Calculated properties

Calculations on CaTi2In3Ga intermetallic (Fmm2) with PBEsol yield a N(E) within ~0.4 eV of EF of 0.814 states/eV per atom, a G_Hill of 45.54 GPa, a Young's modulus (Voigt–Reuss–Hill average) of 114.6 GPa, a maximum zone-centre phonon frequency ω_max of the modelled cell of 239.8 cm^-1, an energy of mixing ΔE_mix (reference states: CaTi2Ga4 and CaTi2In4, both in space group I4/mmm) of 16.64 meV/atom and a Voigt-Reuss-Hill Poisson ratio ν_VRH of 0.259.
Calculations on LaAlO3 (LAO) (Imma) with HSE06 yield a heat of formation of -3.44 eV per atom. In experiments on La2Al2O6 (R-3c), the formation enthalpy is -3588 kJ/mol (298 K).
Calculations on the francium potassium chloride Fr2KCl3 (P-3m1) with PBEsol yield a G_Hill of 6.87 GPa, a Young's modulus (Voigt–Reuss–Hill average) of 17.90 GPa, a c11 of 22.69 GPa, a c12 of 9.00 GPa, a c13 of 12.82 GPa and a c33 of 21.56 GPa.
Calculations on a neutral aluminum vacancy (V_Al) (7-fold site) in LaY2Cu2Al7 intermetallic (C2/m) (36-atom cell, chemical potentials of the pure elements) with PET-OMat-S (machine-learned potential) yield a formation energy E_f of 1.87 eV.
With r2SCAN, we obtain for the (110) surface plane of HfZrCoNi intermetallic (Amm2) (film 7.6 angstroms in thickness) a calculated band-gap energy of 0.00 eV.
Calculations on a neutral Mg vacancy in Ba3CaMg2 (P4/mmm) (24-atom cell) with HSE06 yield a N(E) within ~0.4 eV of EF of 1.001 states/eV per atom.
With MS0, we obtain for yttrium on the lanthanum site (Y_La) in LaInOSe2 (Aem2) (1/8 substitution) (remark: doubtful: it includes the strain energy of another functional's geometry) an energy of substitution of 0.29 eV.
With HSE06, we obtain for a neutral sodium vacancy (V_Na) (site 1 of 2) in sodium yttrium indium iodide Na2YInI6 (R3) (30-atom simulation cell) a calculated largest energy gap near the Fermi level of 2.213 eV, a calculated energy gap between occupied and unoccupied states of 0.700 eV, a M_tot per cell of 1 Bohr magnetons and a maximum local spin moment of 0.321 Bohr magnetons.
Calculations on phosphorus on the carbon site (P_C) (site 2 of 3) in titanium tungsten carbide Ti4W4C5 (R3m) (1/10 substitution) with PBEsol yield a N(E) within ~0.4 eV of EF of 0.461 states/eV per atom.
With HSE06, we obtain for ordered Cd0.6Hg0.4Se0.2Te0.8 (R3m) an atomic volume of 34.1 Å^3/atom.
With HISS, we obtain for Zr substituting for Nb in NbCo5 (F-43m) (1 in 4) (remark: doubtful: the cells may be in different spin or electronic states, so their differences needn't come from the stated change) a N(E) within ~0.4 eV of EF of 0.387 states/eV per atom, a spin polarization near EF of -5.14 %, a M_tot per cell of 28.84 Bohr magnetons and a maximum local spin moment of 2.006 Bohr magnetons.
With SevenNet-0 (machine-learned potential), we obtain for Sr4Mg3 intermetallic (I4/mmm) a lowest zone-centre optic mode frequency (negative when imaginary) of 26.83 cm^-1.
With vdW-DF2, we obtain for a sheet of ScInS3 (P21/m) (2 layers) an electron affinity (EA) of 4.87 eV.
Calculations on the (100) surface plane of ordered Rb0.5Li0.5Cl (P4/nmm) (film 11.8 angstroms in thickness) with WC yield an ionisation energy of 6.41 eV.
Calculations on the (110) surface plane of ruthenium cobalt gallium germanide RuCoGaGe (F-43m) (film 6.2 angstroms in thickness) with HSE06 yield a calculated band-gap energy of 0.00 eV.
Calculations on MgHfZn2 intermetallic (Fm-3m) with SOGGA yield a N(E) within ~0.2 eV of EF of 0.291 states/eV per atom and an average Fermi velocity of 5.859 10⁵ m/s.